When gaseous GaH2Ph (name: dihydrido(phenyl)gallium) is calculated with r²SCAN-D4//ωB97X-D3(BJ) (remark: not checked against measurements), the IE_v is 9.15 eV, the adiabatic ionization potential is 8.68 eV, the vertical electron affinity (VEA) is 0.49 eV, the AEA is 0.58 eV and the E(neutral) − E(anion) at the anion's equilibrium geometry is 1.13 eV.
When an Al atom (in C2H5Al; bonded to C, and to 3 N of the surface) of the adsorbed product of the step N-H* + N-AlEt2* → (N)2AlEt* + C2H6 (earlier: AlEt3 monomer binds at N-H and loses Et as C2H6) on AlN(10-10) with 1 ML of NH2 on Al and 1 ML of H on N (1 ML = one per top-layer atom of that element) (adsorbate coverage of 1.08 per nm²) is calculated with r²SCAN+rVV10 (remark: the product may have lower forms), the bond distance R(Al–C) is 1.97 Å, the shortest adsorbate–surface Al–N distance is 1.91 Å, the length of the longest bond from aluminum to surface nitrogen is 2.03 Å and the height relative to the topmost heavy atom of the surface before adsorption is 0.0 Å.
When the hcp Ru (20-21)[1-210] symmetrical tilt grain boundary containing N (solute in interstitial positions, 1.39 per nm² of boundary area) is calculated with r²SCAN + Landauer transport (remark: this method missed its lab check on pure metals' clean boundaries; may not be converged), the solute-induced increase in specific grain boundary resistance is 0.022 fΩ m², the specific resistance is 0.488 fΩ m², the average probability of electron reflection is 42.3 % and the area-normalised Landauer conductance, G/A is 0.8667 ×10¹⁵ S/m².
When the reaction aniline → NHPh* + H* (by N-H scission, opening one of the surface's Si-N bonds) on amorphous Si3N4 bearing 4.3 fluorine atoms and 4.3 NH groups per square nanometer (1.16 nm² surface unit cell) is calculated with ωB97M-V//r²SCAN+rVV10 (remark: r2SCAN+rVV10 missed its lab check on barriers; its edge-sharing tetrahedra may be unusually reactive; one patch of a glass that a learned potential made; the slab has a lower form), the barrier height measured from the adsorbed state is 1.17 eV and the apparent activation energy relative to the separated reactants is 0.19 eV.
When the band of the Si-H stretch of SiH bonded to Cl and two Si (one mode per cell) at the reacting site before the step Cl* + H* → HCl(g) (with both atoms from the first of two neighbouring top atoms that aren't dimerised (SiH-Cl and GeH-H); each site atom also has an outer H) on Si(001)-2×1 with all other surface sites capped by H (2.4 nm² supercell) is calculated with rev-vdW-DF2, the harmonic frequency is 2086 cm-1.
When polar orthorhombic (Pca21) HfO2 with Sr on 6.25% of the cation sites and compensating vacancies on 3.12% of the O sites ((001) film at -2% biaxial strain, one quasi-random Hf30Sr2O62 cell, single domain, axis 1 the long one and 3 along the polarization as counted from fluorite) is calculated with PBEsol (remark: not checked against measurements), the C11 is 399 GPa, the C22 is 340 GPa, the C33 is 376 GPa, the C23 is 132 GPa, the C13 is 135 GPa and the C12 is 173 GPa.
We ran LAK with a full core hole on r²SCAN geometries on an O atom (neighbours In at 2.11 Å (which has 5 O), In at 2.15 Å (6 O), In at 2.31 Å (6 O)) in a-InGaZnO (In:Ga:Zn = 5:1:3) (defect-free, melt-quenched sample 1, broadened by 1 eV, energy scale aligned to the experimental peak of ZnO) (remark: such values missed their lab check; a learned potential made the glass) and found that its O K-edge absorption threshold (taken at a cross-section of 0.25 Mb) is 531.28 eV, its O K-edge XAS centroid (528–548 eV) is 537.92 eV, its oxygen K-edge absorption peak energy (1st of 2 peaks) is 532.9 eV and its O K-edge NEXAFS peak energy (2nd peak out of 2) is 536.0 eV.
When the protonolysis channel of the gas-phase AlCl3 + HN(CH3)2 reaction leading to Al(N(CH3)2)Cl2 + HCl is calculated with collision-limit rate theory on r²SCAN-D4//ωB97X-D3(BJ) (remark: the same calculation in ωB97M-V missed its lab check on rates; no saddle was found, and the real rate may be far lower; the pair may be trapped as a complex), the upper bound on log10 k_HPL at 100 °C (k in cm³/molecule/s) is -17.7, the upper bound on log10 k_HPL at 200 °C (k in cm³/molecule/s) is -16.2, the upper bound on log10 k_HPL at 300 °C (k in cm³/molecule/s) is -15.1 and the upper bound on log10 k_HPL at 400 °C (k in cm³/molecule/s) is -14.3.
When the reaction SiH2Br* → SiH2* + Br* on Si-terminated tetragonal WSi2(112) is calculated with r²SCAN+rVV10//rev-vdW-DF2 (remark: not checked against measurements), the energy of reaction with all species adsorbed separately is -0.65 eV.
When the reaction Y(OCH3)2* + F* + CH3OH(g) → Y(OCH3)3* + HF(g) at a top Y atom (originally bonded to 8 F) on (010) YF3 (surface unit cell of 1.66 nm²) is calculated with RPBE//r²SCAN+rVV10 (remark: not checked against measurements; a state may be metastable), the reaction energy ΔE for taking up the ligand is 1.42 eV.
When tetrakis(dimethylamido)hafnium adsorbed on a full inhibitor layer of butanethiol (bound by BuSH + OH* → C4H9S* + H2O; 2.7 per nm²), less one molecule per cell, on amorphous TiO2 with 4.1 OH per nm² (1.46 nm² cell) is calculated with transition-state theory on optB88-vdW//r²SCAN+rVV10 (remark: not checked against measurements; one patch of a glass that a learned potential made; with estimated vibrations), the Arrhenius desorption activation energy of the intact molecule at 250 °C is 1.95 eV, the lg(k_des/s⁻¹), molecular desorption, T = 150 °C is -0.2, the lg(k_des/s⁻¹), molecular desorption, T = 250 °C is 4.2 and the lg(k_des/s⁻¹), molecular desorption, T = 350 °C is 7.2.
We ran r²SCAN+rVV10 on a free-standing (100) slab of polar orthorhombic (Pca21) Hf0.5Zr0.5O2 with 6 cation layers (polar axis c, Hf and Zr in alternate planes, 1×2 cell, bare, doped with 1 Ti for Hf per 51 Å² cell, dopants in the middle layers) (remark: not checked against measurements; the doped film is only metastable) and found that its site-averaged titanium effective coordination number is 4.4, its mean Ti bond distance is 1.891 Å, its mean net atomic charge of Ti from Bader analysis is 2.30 e and its average bond vector change in regions remote from the dopants is 0.14 Å.
We ran r²SCAN+rVV10//rev-vdW-DF2 on the reaction Co(iPr-amd)2(g) + Al(CH3CH(CH2)CH3)3(g) → CoAl(s) + 3 CH3C(CH2)CH3(g) + 10/3 CH3CCH(g) + 2 CH3CN(g) + 2 HCN(g) + 47/6 H2(g) (iPr-amd: N,N'-diisopropylacetamidinate) (remark: this method missed its lab check, putting depositions too far uphill) and found that its reaction energy (electronic) is 17.22 eV, its ΔrG at 200 °C, pi = 1 bar for every gas is 3.19 eV, its ΔrG at 300 °C, pi = 1 bar for every gas is 0.78 eV and its ΔrG at 400 °C, pi = 1 bar for every gas is -1.64 eV.
When AlHBr2 on Al-terminated Al3Ti(110) is calculated with detailed balance with unit sticking on RPBE//rev-vdW-DF2 (remark: the same calculation in rev-vdW-DF2 missed its lab check on binding energies), the log10 k_des (s⁻¹) at 200 °C is 3.2, the log10 k_des (s⁻¹) at 300 °C is 5.6 and the log10 k_des (s⁻¹) at 400 °C is 7.2.
When an O atom (bonded to 2 In and 1 Zn; 2.85 Å from the defect) at an O vacancy holding one H (charge +1; as H on metal; the missing O was bonded to 2 In and 2 Zn; nearest metals In at 2.0 Å, Zn at 2.2 Å, In at 2.3 Å, Zn at 2.6 Å and In at 3.4 Å) in a-InGaZnO (In:Ga:Zn = 4:2:3) is calculated with r²SCAN (remark: not checked against measurements; a learned potential made the glass; without the cell's charged background, about 0.2 eV higher per unit of positive charge; with the core hole its sign may differ), the O 1s BE shift (initial state only) vs. mean O BE of the defect-free film is -0.15 eV and the defect-induced initial-state shift in the O 1s binding energy of the same atom is 0.17 eV.
We ran scalar-relativistic ωB97M-V on a two-atom system of uncharged F and Fe in free space (lowest-energy electronic solution found, vs. two non-interacting atoms) (remark: not checked against measurements) and found that its interatomic potential at 0.9 Å is 48.80 eV, its interatomic potential at 1 Å is 28.70 eV, its interatomic potential at 1.1 Å is 15.10 eV, its interatomic potential at 1.2 Å is 6.511 eV, its interatomic potential at 1.3 Å is 1.341 eV and its interatomic potential at 1.4 Å is -1.674 eV.
We ran rev-vdW-DF2 on one Sb atom filling a single Nb vacancy 0.7 Å beneath the Si-terminated (10-12) facet of NbSi2 (off-site relaxation of Sb) (remark: this method missed its lab check on pure metals) and found that its substitution energy of Sb for Nb (Sb referenced to gas-phase SbH3 minus 3/2 H2, Nb to solid Nb) is -0.06 eV.
When a two-atom system of uncharged Sc and Pb in free space (lowest electronic state found, classical scattering, repulsive part of the potential, vs. center-of-mass energy) is calculated with scalar-relativistic ωB97M-V (remark: not checked against measurements), the MTCS at 100 eV is 5.02 Å², the MTCS at 300 eV is 3.04 Å², the MTCS at 1000 eV is 1.63 Å² and the MTCS at 3000 eV is 0.856 Å².
When the reaction MoCl5 → MoCl4* + Cl* (opening one of the surface's Si-O bonds) on amorphous SiO2 bearing 4.1 fluorine atoms per square nanometer (A = 1.45 nm², P = 10 Pa) is calculated with transition-state theory on r²SCAN+rVV10 (remark: this method missed its lab check on sticking probabilities; one patch of a glass that a learned potential made; the slab has a lower form; with estimated vibrations), the lg(A/s⁻¹) for the forward reaction of the adsorbed reactant, T = 250 °C is 12.0 and the log10 k_fwd (k_fwd in s⁻¹, adsorbed reactant) at 250 °C is 0.0.
When the reaction CH2CCHC(CH2)O* → CH2C(O)CHCCH* + H* on Sc/Si-terminated ScSi(010) (axes c < a < b) is calculated with r²SCAN+rVV10//rev-vdW-DF2 (remark: not checked against measurements), the energy of reaction with all species adsorbed separately is 0.04 eV.
We ran PBE0-D3(BJ)/SMD//B3LYP-D4 with no outer waters on the aqueous equilibrium [Bi(H2O)8]³⁺ + C2H2N3⁻ ⇌ [Bi(C2H3N3)(OH)(H2O)4]²⁺ + 3 H2O (ligand, in any protonation state: 1,2,4-triazole) (remark: the same calculation in ωB97M-V/SMD missed its lab check; the method's mean absolute error on like measurements is 8.8 log units) and found that its log₁₀ K_bind (25 °C) is 17.3.
When wurtzite AlN doped with 8.33% La on the cation sites ((0001)-oriented film at -2% biaxial strain, single Al44La4N48 special quasirandom structure, monodomain) is calculated with r²SCAN+rVV10 (remark: this method missed its lab check), the piezoelectric strain coefficient d33,f of a clamped thin film, normal to the film plane is 3.07 pm/V.
When an In atom (neighbours O at 2.01, 2.03 and 2.16 Å; H at 1.84 Å; nearest metal Zn at 3.27 Å; 1.84 Å from the defect) at an O vacancy holding two H (charge +2; as one H on metal and a hydroxyl; the missing O was bonded to 2 In and 1 Zn; nearest metals In at 2.1 Å, Zn at 2.1 Å, In at 2.2 Å, Ga at 2.9 Å and Zn at 3.4 Å) in amorphous InGaZnO4 (cooled at 3 K/ps) is calculated with HSE06 ΔSCF on r²SCAN geometries (remark: not checked against measurements; a learned potential made the glass; without the cell's charged background, about 0.2 eV higher per unit of positive charge), the In 3d binding energy relative to the average for indium in the defect-free film is 0.42 eV.
When a free-standing (-111) slab of monoclinic (P21/c) HfO2 with 6 cation layers (Gd-doped at the slab center, 2 Gd on Hf sites and 1 oxygen vacancy per 44 Å², unpassivated) is calculated with r²SCAN on r²SCAN+rVV10 geometries (remark: not checked against measurements), the solution energy with chemical potentials set by bixbyite-type Gd2O3 and m-HfO2 is 0.832 eV per Gd and the vacuum-level step change abs(ΔE_vac(doped) − ΔE_vac(undoped)) is 0.57 eV.